Calculated properties

According to DFT (PBEsol), cadmium mercury zinc sulfide (CdHgZn2S4) in P3m1 ((10-10) in-plane biaxial strain of +2%, no out-of-plane cell relaxation) has an energy relative to the unstrained cell of 8.289 meV/atom and a mean in-plane stress, positive in tension of 2.894 GPa.

At the DFT (PBEsol) level, SnGe4SeTe4 in R3m (+0.75% uniaxial strain along [0001]) shows an energy relative to the unstrained cell of 0.185 meV/atom and a uniaxial stress, positive in tension of 0.330 GPa.

According to DFT (PBEsol), Al4PAs3 in Amm2 (sheared by +5.4% between the [001] and [010] axes) has an energy relative to the unstrained cell of 10.79 meV/atom and a shear stress of 2.873 GPa.

According to PET-OMat-S (machine-learned potential), BiAlO3 in R3m (-1.5% biaxial strain in the (0001) plane) has an energy relative to the unstrained cell of 5.831 meV/atom and a mean in-plane stress, positive in tension of -5.586 GPa.

At the bond-order (force field) level, ZnCd3Te4 in P-43m (-3.6% uniaxial strain along [110], other dimensions held) shows an energy relative to the unstrained cell of 8.889 meV/atom and a uniaxial stress, positive in tension of -2.489 GPa.

According to MACE-MPA-0+D3(BJ) (machine-learned potential), HfZrCl8 in P2 (+2% biaxial strain in the (100) plane, other dimensions held) has an energy relative to the unstrained cell of 1.767 meV/atom and a mean in-plane stress, positive in tension of 0.450 GPa.

According to PBE+D3(BJ), Sb4S4BrI3 in Pm (-0.5% uniaxial strain along [001]) has an energy relative to the unstrained cell of 0.065 meV/atom and a uniaxial stress, positive in tension of -0.126 GPa.

According to DFT (PBE), NbAl5 intermetallic in P6_322 (+1.6% axial strain along [0001] at fixed cross-section) has an energy relative to the unstrained cell of 2.198 meV/atom and a uniaxial stress, positive in tension of 2.791 GPa.

According to non-SCC DFTB (tight binding), SiO2 in C2 (under biaxial strain of -2% in the (001) plane) has an energy relative to the unstrained cell of 3.796 meV/atom and a mean in-plane stress, positive in tension of -1.438 GPa.

According to SevenNet-l3i5 (machine-learned potential), gallium aluminum oxide (GaAl3O6) in Cm (+1.6% axial strain along [001] at fixed cross-section) has an energy relative to the unstrained cell of 2.805 meV/atom and a uniaxial stress, positive in tension of 5.563 GPa.

At the vdW-DF2 level, 3R-MoSSe in R3m (+3% axial strain along [11-20] at fixed cross-section) shows an energy relative to the unstrained cell of 8.687 meV/atom and a uniaxial stress, positive in tension of 4.061 GPa.

According to Stillinger-Weber (force field), cadmium mercury telluride (CdHg2Te3) in Imm2 (under biaxial strain of -2.4% in the (001) plane) has an energy relative to the unstrained cell of 6.673 meV/atom and a mean in-plane stress, positive in tension of -1.340 GPa.

According to MACE-MPA-0 (machine-learned potential), iron cobalt nickel boride (Fe2CoNiB4) in Pm (sheared by +5.4% between the [001] and [010] axes) has an energy relative to the unstrained cell of 13.20 meV/atom and a shear stress of 9.993 GPa.

According to DFT (PBE), molybdenum cobalt nickel phosphide (Mo2CoNiP2) in P-62m (sheared by +3% between the [0001] and [1-100] axes) has an energy relative to the unstrained cell of 4.268 meV/atom and a shear stress of 3.686 GPa.

At the PET-OMat-S (machine-learned potential) level, sodium lithium sulfide (NaLiS2) in P3m1 (under biaxial strain of -1.5% in the (0001) plane) shows an energy relative to the unstrained cell of 2.468 meV/atom and a mean in-plane stress, positive in tension of -1.380 GPa.

At the MACE-MPA-0+D3(BJ) (machine-learned potential) level, CaSO4 in F-43m (+1% axial strain along [001] at fixed cross-section) shows an energy relative to the unstrained cell of 0.380 meV/atom and a uniaxial stress, positive in tension of 0.476 GPa.

According to DFT (PBE), KO3Br in R3m ([1-100] axis strained uniaxially by +2.4%) has an energy relative to the unstrained cell of 0.710 meV/atom and a uniaxial stress, positive in tension of 0.611 GPa.

According to PET-OMat-S+D3(BJ) (machine-learned potential), Mg2ZnO3 in P-3m1 (+0.8% uniaxial strain along [0001]) has an energy relative to the unstrained cell of 0.565 meV/atom and a uniaxial stress, positive in tension of 2.370 GPa.

According to PET-OMAD-S (machine-learned potential), RuCuAl4 intermetallic in P4/mmm (under biaxial strain of -1.5% in the (110) plane) has an energy relative to the unstrained cell of 4.169 meV/atom and a mean in-plane stress, positive in tension of -2.917 GPa.

According to PET-OMat-S+D3(BJ) (machine-learned potential), BiSbSeTe2 in Cm (+4.5% biaxial strain in the (001) plane) has an energy relative to the unstrained cell of 15.89 meV/atom and a mean in-plane stress, positive in tension of 1.700 GPa.

At the MACE-MPA-0 (machine-learned potential) level, Fe2RhCo in Cmmm (+1.5% biaxial strain in the (100) plane, other dimensions held) shows an energy relative to the unstrained cell of 7.661 meV/atom and a mean in-plane stress, positive in tension of 6.265 GPa.

At the WC level, CoFe in Cmm2 (+3% biaxial strain in the (010) plane) (remark: doubtful: it includes the strain energy of another functional's geometry) shows an energy relative to the unstrained cell of 17.58 meV/atom.

According to PBE+D3(BJ), 2H-WSe2 in P6_3/mmc ((0001) in-plane biaxial strain of -3.6%, no out-of-plane cell relaxation) has an energy relative to the unstrained cell of 41.67 meV/atom and a mean in-plane stress, positive in tension of -10.12 GPa.

At the PET-OMat-S+D3(BJ) (machine-learned potential) level, GeSi2N4 in P2_1/m ([010] axis strained uniaxially by -1.6%) shows an energy relative to the unstrained cell of 4.041 meV/atom and a uniaxial stress, positive in tension of -7.338 GPa.

At the Stillinger-Weber (force field) level, a sheet of Mo2SeS3 (+1.2% uniaxial strain along a shortest lattice vector) shows an energy relative to the unstrained cell of 1.235 meV/atom and a uniaxial stress, positive in tension of 1.127 N/m.

According to PET-OMat-S+D3(BJ) (machine-learned potential), barium strontium titanium oxide (BaSrTi2O6) in Pmm2 (under biaxial strain of +0.5% in the (100) plane) has an energy relative to the unstrained cell of 0.429 meV/atom and a mean in-plane stress, positive in tension of 1.179 GPa.

At the PET-OMAD-S (machine-learned potential) level, potassium tantalum oxide (K3TaO8) in I-42m (under biaxial strain of +1.6% in the (001) plane) shows an energy relative to the unstrained cell of 2.330 meV/atom and a mean in-plane stress, positive in tension of 1.493 GPa.

According to MACE-MPA-0+D3(BJ) (machine-learned potential), cadmium zinc sulfide (CdZnS2) in P6_3mc (under biaxial strain of -2% in the (10-10) plane) has an energy relative to the unstrained cell of 5.692 meV/atom and a mean in-plane stress, positive in tension of -2.032 GPa.

At the PET-OMAD-S (machine-learned potential) level, SnSi3CGe3 in Cm (under biaxial strain of +0.75% in the (010) plane) shows an energy relative to the unstrained cell of 1.133 meV/atom and a mean in-plane stress, positive in tension of 1.189 GPa.

According to PET-OMAD-S+D3(BJ) (machine-learned potential), vacancy-ordered double perovskite Cs2SnCl6 (under biaxial strain of +2% in the (001) plane) has an energy relative to the unstrained cell of 1.636 meV/atom and a mean in-plane stress, positive in tension of 0.433 GPa.

According to PET-OMAD-S (machine-learned potential), In4Se3 in Pnnm (+1.2% biaxial strain in the (001) plane) has an energy relative to the unstrained cell of 1.150 meV/atom and a mean in-plane stress, positive in tension of 0.578 GPa.

According to DFT-LDA, cadmium zinc telluride (CdZnTe2) in P3m1 (under biaxial strain of -3% in the (0001) plane) has an energy relative to the unstrained cell of 16.21 meV/atom and a mean in-plane stress, positive in tension of -2.950 GPa.